Computed values

Calculations on a neutral O vacancy (4-fold site) in LiBO2 in P21/c (32-atom cell, from the pure elements) with r2SCAN (remark: doubtful: it includes the strain energy of another functional's geometry) yield a formation energy of 6.77 eV. With PBEsol, we obtain for a neutral Ge-on-Zr antisite (site 2 of 2) in tetragonal Zr₂GeSiO₈ in I-4, No. 82 (24-atom host supercell, chemical potentials taken from the elemental phases) a formation energy of 8.17 eV. With PBE+D3(BJ), we obtain for a neutral P vacancy (site 5 of 6) in InAl5P6 in P3m1 (48-atom cell, from the pure elements) (remark: doubtful: it includes the strain energy of another functional's geometry) a formation energy of 4.16 eV. Calculations on a neutral Ga vacancy in rhombohedral LuIn₂GaO₆ in R3, No. 146 (40-atom host supercell, chemical potentials taken from the elemental phases) with MACE-MPA-0 (machine-learned potential) yield a formation energy of 8.56 eV.